When a neutral nickel vacancy (next to 4 Al and 8 Ni) in ZrNi₆Al [P4/mmm] (32-atom supercell) is calculated with PBEsol, the density of electronic states g(E) within roughly 0.4 eV on either side of the Fermi level is 0.778 states/eV per atom.
When a neutral K vacancy in KBa2BiO [P4/mmm] (40-atom cell) is calculated with r2SCAN, the mean outward displacement of first-shell atoms from the defect site is 0.069 Å and the displacement d_max of the most displaced host atom is 0.153 Å.
When a neutral Al vacancy (9-fold site) in BaPtAl6 [P4/mmm] (32-atom cell, from the pure elements) is calculated with mBEEF (remark: doubtful: it includes the strain energy of another functional's geometry), the defect formation enthalpy ΔHf is 2.2 eV.
We ran HSE06 on the ZnGaAsS(11-20) surface [R3m] (d_slab = 17.6 Å) and found that its IP is 5.7 eV.
We ran r2SCAN on PbSb2O6 [P-31m] and found that its incompressibility is 108 GPa.
We ran LDA on a platinum dopant on a palladium site in Sr₂PdSn₃ [Fmmm] (1 out of 4) and found that its density of electronic states g(E) within roughly 0.4 eV on either side of the Fermi level is 0.433 states/eV per atom.
When a neutral tantalum-on-lithium antisite in LiSr₃TaO₆ [R-3c] (44-atom supercell) is calculated with PBEsol, the net spin magnetisation per cell is 2 μB and the largest on-site spin moment is 0.563 μB.
When Te substituting for Se (next to 3 Mo) in NbMo3S4Se4 [Pmm2] (1 in 8) is calculated with r2SCAN, the density of electronic states g(E) within roughly 0.4 eV on either side of the Fermi level is 0.317 states/eV per atom.